First-principles data

SiH2Cl* on Si-terminated NiSi2(111) precovered by PF3* at 1.7 nm⁻², periodic surface cell of 1.15 square nanometres | rev-vdW-DF2 (remark: this method missed its lab check on clean surfaces; an adsorbed state may be short-lived) | ΔE_f (vs. SiH4(g), HCl(g), H2(g)) -1.63 eV | adsorption energy relative to that on the clean surface (positive = destabilized) -0.11 eV
clean W(110) surface, Sn atom (bonded to 4 N, and to 3 W of the surface) of intact adsorbed Sn(NMe2)4, adsorbed at an areal density of 0.88/nm² | RPBE ΔSCF on r2SCAN+rVV10 geometries (remark: its lab check passed, but had no case like this; its calibration, in a metal, may not carry over; at best metastable, as a reacted form is lower) | Sn 3d5/2 core-level binding energy (CLBE, Fermi-level reference, aligned to one measured peak) 485.44 eV
reaction SiH4* + Cl* → SiH3* + HCl* on Si-terminated IrSi(011) (axes b < a < c) precovered with 8.9 Cl per nm², periodic surface cell of 1.57 square nanometres | rev-vdW-DF2 (remark: this method missed its lab check on clean surfaces' barriers; DFT didn't follow the whole path) | E_a,rev (from separately adsorbed products) 1.44 eV | ΔE_TS relative to the clean surface (gas-phase reference for both) 0.39 eV
Ge (germanium), O interstitial, lowest-energy structure on the migration pathway | GGA-PBEsol (remark: the same calculation in r2SCAN missed its lab check) | lowest eigenvalue of the elastic dipole tensor in charge state 0 (positive for lattice expansion) 2.3 eV | P_2 (q = 0), elastic dipole tensor eigenvalue with P_1 ≤ P_2 ≤ P_3 (positive for expansion) 2.5 eV | highest principal component of the elastic dipole tensor, P_max (charge state 0, positive for expansion of the host) 12.0 eV
single Al adatom on uncoated InAs(110) | rev-vdW-DF2 (remark: the same calculation in r2SCAN+rVV10 missed its lab check on barriers; the adatom is metastable, as it's lower once it enters or rearranges the surface) | minimum activation energy for surface diffusion by hopping 0.361 eV | E_a for hopping along the second-fastest diffusion direction 0.684 eV
Rh (rhodium metal) in Fm-3m, cleavage through a sheet of Pd on Rh sites in the (111) plane, Γ_Pd = 4.0 nm⁻² (1 per 4 primitive 2D cells), cell charge q = 0, cleaved between atomic planes spaced by 2.19 Å | r²SCAN (remark: not checked against measurements; r2SCAN probably overstates the clean faces' magnetism) | change in unrelaxed cleavage energy per Pd atom with respect to the pristine crystal -0.46 eV | maximum traction under rigid separation 32.3 GPa | relative change in peak traction with respect to the pure crystal -6.6 %
RuSi (ruthenium monosilicide) in Pm-3m, vacancy-mediated migration of Al, replacing silicon, with a silicon-site vacancy as its partner | r²SCAN | Bader charge of Al in the lowest-energy configuration 2.24 e | m_Al, lowest-energy state 0 μB | relaxation volume in the lowest-energy state -5.4 Å³ | nearest aluminum-ruthenium separation in the lowest-energy state 2.54 Å | nearest aluminum-silicon separation in the lowest-energy state 2.87 Å
bare tetragonal SrTiO3(001), SrO-ended, ordered monolayer of the phosphonic acid C4H11O3P (R-PO(OH)2 → RPO3H* + H*, R = butyl, H* on a surface anion), 4.95 molecules per nm², 3 per cell | rev-vdW-DF2 (remark: this kind of calculation missed its lab check; such tilts were far too large) | average chain tilt angle with respect to the surface normal 22.7 °
substitutional magnesium (Mg_Al) near the interface in an amorphous Al2O3-on-InGaZnO4 stack, both layers amorphous, 4-coordinated site (all O) in amorphous Al2O3, 0.5 Å away from interface 2 | HSE06 (remark: one site in one model) | net spin moment of the cell at charge +1 0.00 μB | Mg–O bond length, the shortest bond of the Mg atom, in charge state +1 1.842 Å | IAO charge of the Mg atom, charge state +1 1.69 e
non-crystalline In–Ga–Zn oxide with [In]:[Ga]:[Zn] = 3:2:1, In atom (bonded to 5 O and 1 H; to 6 O without the defect; 2.31 Å from the defect) at an O vacancy holding one H (charge +1; as H on metal; the missing O was bonded to 4 In; nearest metals In at 2.0 Å, In at 2.2 Å, In at 2.2 Å, In at 2.3 Å and Ga at 3.3 Å) | LAK on r2SCAN geometries (remark: such values missed their lab check, which had only other elements; a learned potential made the glass) | C_Q(¹¹⁵In) -195 MHz
complex of an O vacancy and 2 substitutional Al (replacing 2 neighboring Hf) close to the amorphous HfO2/amorphous InGaZnO4 interface, z = 5.7 Å into amorphous HfO2, with z = 0 at interface 1 | HSE06 (remark: one site in one model; the defect moves or rebonds away from this site) | net spin moment of the cell at charge +3 1 μB | peak single-atom spin from Hirshfeld population analysis, on O, in the +3 charge state 0.57 μB
zinc-blende BP in F-43m, F on P's site | r²SCAN (remark: this charge state isn't settled) | Q_Bader(F), q = +2 -0.84 e
polar orthorhombic (Pca21) HfO2 with Al on 6.25% of the cation sites and Ta on 6.25% of the cation sites, (001) film at -2% biaxial strain, one quasi-random Hf28Al2Ta2O64 cell, lowest unconstrained path found for polarization reversal in 32 formula units | HSE06 on r2SCAN+rVV10 geometries (remark: not checked against measurements; the path passes a structure below both polar states) | ferroelectric switching barrier 38.9 meV per formula unit
bare GaSb(110), etch step *GaCl + HCl(g) → *GaCl-Cl + H (on 1 Sb) (HCl splitting its H-Cl bond; once the site has reacted with 1 HCl), 1.58 nm² cell | r2SCAN+rVV10 (remark: not checked against measurements; other bonds change too; the product isn't quite the equation's) | energy of reaction (infinitely separated reactants to product) -0.91 eV
free-standing β-Ga2O3 (100) slab (C2/m phase) with 6 cation layers, hkl in the 12.2 × 3.0 × 5.8 Å setting, 2×1 supercell, unpassivated, 2 Zn-substituted Ga sites and 1 O vacancy per 35 Å² cell, dopants in the second cation layer | LDA on r2SCAN+rVV10 geometries (remark: not checked against measurements) | solution energy (taking up wurtzite ZnO and giving off β-Ga2O3) 0.809 eV per Zn | doping-induced change in the vacuum level difference (dopant-side surface minus opposite surface) -0.09 eV
baddeleyite-type hafnia, pair made of N substituting for O and N substituting for O, on O bonded to 4 Hf at 2.20 Å on average and O bonded to 4 Hf at 2.20 Å on average, magnetization 0 μB per cell at charge 0 and 1 μB per cell at charge -1, not the lowest-energy form at charge 0 | DD-r2SCAN (remark: one charge is never the lowest (negative U); a lower electronic state was found; the carrier changes its orbital on the way; the host also self-traps holes; such barriers missed their lab check, and real ones can be far lower) | classical barrier for hole capture at charge state -1 (configuration-coordinate diagram) 0.19 eV | non-radiative hole-capture barrier by Marcus theory, starting from charge state -1 0.00 eV
non-crystalline Ga-Zn oxide of metal composition Ga:Zn = 1:2, O atom (bonded to 1 Ga and 2 Zn; 3.85 Å from the defect) at an O vacancy holding two H (charge 0; as two H on metals; the missing O was bonded to 1 Ga and 3 Zn; nearest metals Ga at 1.7 Å, Zn at 2.2 Å, Zn at 2.4 Å, Zn at 2.5 Å and Zn at 3.3 Å) | r²SCAN (remark: such values missed their lab check; a learned potential made the glass; includes a lasting rearrangement of the glass) | ¹⁷O quadrupolar coupling constant C_Q 5.16 MHz | EFG asymmetry parameter η 0.74
GaN (gallium(III) nitride), pair made of Sn substituting for Ga and a Ga vacancy, charge 0, spin 1, about Cs symmetry, nucleus: Ga with 4 N at 1.88 to 1.97 Å, 3.86 Å from the atom with the most spin | PBEsol on HSE06 geometries | ⁶⁹Ga quadrupolar coupling constant C_Q -19.7 MHz | net spin within the atom's Voronoi cell -0.001 electrons
Mg3CdTe4 in P-43m, P on Cd's site, an ordered alloy, in the growth that favours it most, with chemical potentials relative to the elements of -0.01 eV for P and -0.94 eV for Cd | r2SCAN+rVV10 with HSE06 band edges (remark: not checked against measurements) | defect formation energy at mid-gap 2.19 eV
beta-Si3N4 in P63/m, C on Si's site, net spin 1 μB at charge -1 and 0 μB at charge -2 | r²SCAN (remark: one charge is never the lowest (negative U); such values missed their lab check) | spectral width of the emission at T = 0 K (h⁺ capture, initial q = -2) 0.80 eV
4H-silicon carbide in P63mc, pair made of a C vacancy and the H interstitial, at the h site of C, total magnetic moment 0 μ_B for q = +3 and 1 μ_B for q = +2, metastable configuration for q = +3 | DD-r2SCAN (remark: one charge is never the lowest (negative U); other motions may carry the capture; one vibration describes it poorly; such barriers missed their lab check, and real ones can be far lower) | activation barrier for capture of an electron at charge +3, Marcus model 1.17 eV
SiHCl2 adsorbed on the CO-precovered (8.6 nm⁻²), Ni/Si-terminated NiSi(111) surface, periodic surface cell of 1.16 square nanometres | rev-vdW-DF2 (remark: this method missed its lab check on clean surfaces; the layer rearranges into a higher form than its reference, and a lower one may exist) | ΔE_f (vs. HCl(g), SiH4(g), H2(g)) -1.74 eV | adsorption energy relative to that on the clean surface (positive = destabilized) 0.91 eV
cation-terminated In0.5Ga0.5As(001) capped with Al2O3, Ga atom (bonded to 2 O at 1.83 to 1.92 Å and 2 As at 2.46 to 2.53 Å; bonded to the added O; 0.6 Å into the In0.5Ga0.5As from the interface) at a Ga dangling bond (backed by two As and one O) with added OH (charge 0; 0.2 Å into the amorphous Al2O3 from the interface) in a stack | HSE06 ΔSCF (remark: atoms' shifts narrowly missed their lab check; one small model of the interface; the alloy is an ordered stand-in) | Ga 2p binding energy shift with respect to the same atom without the defect 0.07 eV
monoclinic ZrO2 in P21/c, Sc on Zr's site next to Si on Zr's site, charge -1, C1 symmetry, local vibrational mode: the 3rd highest of 3, mainly a stretch of O-Si | HSE06 at r2SCAN's lattice (remark: its lab check passed, but had no case like this) | harmonic frequency ω 868 1/cm